Within r2SCAN, rhombohedral ordered K0.2Na0.8Cl in R-3m is found to have an energy offset between the first and second valence bands of 0.00 eV. Within r2SCAN+rVV10, monoclinic AcDy2Na3Te6 in C2/m is found to have an energy offset between the first and second valence bands of 0.00 eV. rhombohedral BiSm3Rb4S8 in R-3m was studied in r2SCAN+rVV10, where its energy offset between the first and second valence bands equals 0.30 eV. Within r2SCAN, monoclinic HfRbCsO3 in C2/c is found to have an energy offset between the first and second valence bands of 0.06 eV. orthorhombic NaKSe in Pnma was studied in r2SCAN+rVV10, where its energy offset between the first and second valence bands equals 0.00 eV. Within r2SCAN, cubic AlAuZr in F-43m is found to have an energy offset between the first and second valence bands of 0.00 eV. Within r2SCAN, triclinic Na4ZnP6O18·6H2O in P-1 is found to have an energy offset between the first and second valence bands of 0.06 eV. orthorhombic Ti2Ba3S7 in Cmmm was studied in r2SCAN+rVV10, where its energy offset between the first and second valence bands equals 0.00 eV. RbKRh2O4 in P-6m2 was studied in r2SCAN, where its energy offset between the first and second valence bands equals 0.01 eV. Within r2SCAN, monoclinic BaTeF6 in P21/c is found to have an energy offset between the first and second valence bands of 0.00 eV. CaTiN2 in Pna21 was studied in r2SCAN, where its energy offset between the first and second valence bands equals 0.35 eV. LaNbRh2Bi2 in Pmn21 was studied in r2SCAN, where its energy offset between the first and second valence bands equals 0.10 eV. Within r2SCAN, orthorhombic Pa2CdO6 in Immm is found to have an energy offset between the first and second valence bands of 0.28 eV. monoclinic CuAg2CsS2 in C2/m was studied in r2SCAN+rVV10, where its energy offset between the first and second valence bands equals 0.06 eV. Within r2SCAN+rVV10, orthorhombic LiK2PS4 in Fddd is found to have an energy offset between the first and second valence bands of 0.00 eV. Within r2SCAN+rVV10, triclinic C28H20Cl6N4 in P-1 is found to have an energy offset between the first and second valence bands of 0.67 eV.